Calculated properties

Formula	Symmetry	Case	Functional	Result	observed
Ag$_{2}$PdBr$_{6}$	P$\bar{3}$1m	-	r2SCAN+rVV10	crystallographic density D$_{x}$ 5.87 g/cm3; E$_{hull}$ (compound itself excluded from the hull) 19 meV per atom; E$_{coh}$ per atom 2.54 eV per atom	-
NaTa3O6	Immm	-	DFT (r2SCAN)	crystallographic density D$_{x}$ 9.30 g/cm3; E$_{hull}$ (compound itself excluded from the hull) -17 meV per atom; E$_{coh}$ per atom 7.01 eV per atom; Fermi-level density of states 0.11 per eV per atom	-
Mn$_{2}$SiN$_{4}$	Fd$\bar{3}$m	-	DFT (r2SCAN)	crystallographic density D$_{x}$ 5.10 g/cm3; E$_{hull}$ (compound itself excluded from the hull) 38 meV per atom; E$_{coh}$ per atom 5.05 eV per atom	-
YScSe$_{3}$	R3c	-	r2SCAN+rVV10	crystallographic density D$_{x}$ 4.72 g/cm3; E$_{hull}$ (compound itself excluded from the hull) 46 meV per atom; E$_{coh}$ per atom 5.37 eV per atom	-
EuCuAs	P6$_{3}$/mmc	-	DFT (r2SCAN)	crystallographic density D$_{x}$ 7.65 g/cm3; E$_{hull}$ (compound itself excluded from the hull) -73 meV per atom; E$_{coh}$ per atom 3.96 eV per atom; Fermi-level density of states 0.32 per eV per atom	-
OsVF8	P2/c	-	r2SCAN+U	crystallographic density D$_{x}$ 5.02 g/cm3; Fermi-level density of states 0.12 per eV per atom	-
ZrTa$_{6}$Se$_{2}$S	P4/nmm	-	DFT (PBE)	crystallographic density D$_{x}$ 11.41 g/cm3; E$_{hull}$ (compound itself excluded from the hull) 41 meV per atom; E$_{coh}$ per atom 6.90 eV per atom; Fermi-level density of states 0.55 per eV per atom	-
Ca$_{2}$OsH$_{6}$	Fm$\bar{3}$m	-	DFT (r2SCAN)	crystallographic density D$_{x}$ 4.89 g/cm3; E$_{hull}$ (compound itself excluded from the hull) -257 meV per atom; E$_{coh}$ per atom 3.63 eV per atom	-
ThScAs	I4/mmm	-	DFT (r2SCAN)	crystallographic density D$_{x}$ 8.10 g/cm3; E$_{hull}$ (compound itself excluded from the hull) 68 meV per atom; E$_{coh}$ per atom 5.29 eV per atom; Fermi-level density of states 0.86 per eV per atom	-
Rb$_{2}$CrAgH$_{6}$	P$\bar{3}$m1	-	DFT (r2SCAN)	crystallographic density D$_{x}$ 3.40 g/cm3; E$_{hull}$ (compound itself excluded from the hull) 38 meV per atom; E$_{coh}$ per atom 2.34 eV per atom	-
NbF$_{4}$	C2/m	no spin	r2SCAN+rVV10	crystallographic density D$_{x}$ 4.39 g/cm3; E$_{coh}$ per atom 5.16 eV per atom; Fermi-level density of states 0.835 per eV per atom	NbF4 (I4/mmm): density = 4.01 g/cm³ (powder, directly observed density)
RbPN2	Fd-3m	-	DFT (r2SCAN)	crystallographic density D$_{x}$ 4.55 g/cm3; E$_{hull}$ (compound itself excluded from the hull) 52 meV per atom	-
CoNi$_{3}$Ge$_{3}$Sb	Pm	-	DFT (r2SCAN)	crystallographic density D$_{x}$ 8.35 g/cm3; E$_{hull}$ (compound itself excluded from the hull) 51 meV per atom; E$_{coh}$ per atom 4.28 eV per atom; Fermi-level density of states 0.37 per eV per atom	-
U$_{4}$Ir$_{7}$Si$_{6}$	Im$\bar{3}$m	-	DFT (r2SCAN)	crystallographic density D$_{x}$ 14.26 g/cm3; E$_{hull}$ (compound itself excluded from the hull) 90 meV per atom; E$_{coh}$ per atom 6.72 eV per atom; Fermi-level density of states 0.59 per eV per atom	-
ordered Hf$_{0.5}$Zr$_{1.5}$Ni	Fmm2	-	DFT (r2SCAN)	crystallographic density D$_{x}$ 8.68 g/cm3; E$_{hull}$ (compound itself excluded from the hull) 11 meV per atom; E$_{coh}$ per atom 5.76 eV per atom; Fermi-level density of states 0.86 per eV per atom	-
NaFe$_{3}$Pd$_{4}$	Pmmm	-	DFT (r2SCAN)	crystallographic density D$_{x}$ 8.72 g/cm3; E$_{hull}$ (compound itself excluded from the hull) 84 meV per atom; E$_{coh}$ per atom 3.98 eV per atom; Fermi-level density of states 0.65 per eV per atom	-
LaOBr	P4/nmm	-	DFT (PBE)	crystallographic density D$_{x}$ 5.27 g/cm3; E$_{hull}$ (compound itself excluded from the hull) -128 meV per atom; E$_{coh}$ per atom 5.90 eV per atom	density = 6.11 g/cm³ (PbFCl type, X-ray density from lattice constants, X-ray diffraction)
cubic spinel LiMn$_{2}$O$_{4}$	-	-	DFT (PBE)	crystallographic density D$_{x}$ 4.19 g/cm3; E$_{coh}$ per atom 4.92 eV per atom	density = 4.2 g/cm³ (spinel)
LuAuAl	P$\bar{6}$2m	-	DFT (r2SCAN)	crystallographic density D$_{x}$ 11.16 g/cm3; E$_{coh}$ per atom 4.63 eV per atom; Fermi-level density of states 0.49 per eV per atom	-
Rb$_{3}$Mn$_{2}$Pd$_{2}$F$_{12}$	Cmmm	-	r2SCAN+U	crystallographic density D$_{x}$ 4.53 g/cm3; E$_{hull}$ (compound itself excluded from the hull) 57 meV per atom; Fermi-level density of states 0.20 per eV per atom	-
L12 MnPt$_{3}$	-	-	DFT (r2SCAN)	crystallographic density D$_{x}$ 17.80 g/cm3; E$_{coh}$ per atom 5.58 eV per atom; Fermi-level density of states 0.721 per eV per atom	-
Co$_{3}$(BO$_{3}$)$_{2}$	R3c	-	DFT (r2SCAN)	crystallographic density D$_{x}$ 4.22 g/cm3; E$_{hull}$ (compound itself excluded from the hull) 85 meV per atom; E$_{coh}$ per atom 5.72 eV per atom	-
BaFeO2	C2/c	-	r2SCAN+U	crystallographic density D$_{x}$ 5.63 g/cm3; E$_{hull}$ (compound itself excluded from the hull) 66 meV per atom	-
LaScGe	I4/mmm	-	DFT (r2SCAN)	crystallographic density D$_{x}$ 5.45 g/cm3	-
PaNS	P2$_{1}$3	no spin	r2SCAN+rVV10	crystallographic density D$_{x}$ 8.42 g/cm3; E$_{coh}$ per atom 6.92 eV per atom	-
NaAgI$_{2}$	I$\bar{4}$2d	-	r2SCAN+rVV10	crystallographic density D$_{x}$ 4.13 g/cm3; E$_{hull}$ (compound itself excluded from the hull) 80 meV per atom; E$_{coh}$ per atom 2.59 eV per atom	-
CrOF	Pmmn	-	r2SCAN+rVV10	crystallographic density D$_{x}$ 4.51 g/cm3; E$_{hull}$ (compound itself excluded from the hull) 49 meV per atom; E$_{coh}$ per atom 5.22 eV per atom	-
Ni5SnSi3P	Cmc21	-	DFT (r2SCAN)	crystallographic density D$_{x}$ 6.75 g/cm3; E$_{coh}$ per atom 4.82 eV per atom; Fermi-level density of states 0.266 per eV per atom	-
Mg$_{2}$VNi$_{3}$Sb$_{3}$	Imm2	-	DFT (PBE)	crystallographic density D$_{x}$ 6.59 g/cm3; E$_{hull}$ (compound itself excluded from the hull) -22 meV per atom; E$_{coh}$ per atom 3.79 eV per atom	-
Lu$_{6}$MnTl$_{2}$	P$\bar{6}$2m	-	DFT (r2SCAN)	crystallographic density D$_{x}$ 10.73 g/cm3; E$_{coh}$ per atom 3.94 eV per atom; Fermi-level density of states 0.472 per eV per atom	-
YTiGe	P4/nmm	no spin	DFT (r2SCAN)	crystallographic density D$_{x}$ 5.52 g/cm3; E$_{coh}$ per atom 5.01 eV per atom; Fermi-level density of states 0.84 per eV per atom	-
Li$_{2}$(N$_{3}$)Cl	Ibam	-	DFT (PBE)	crystallographic density D$_{x}$ 1.55 g/cm3; E$_{coh}$ per atom 4.10 eV per atom	-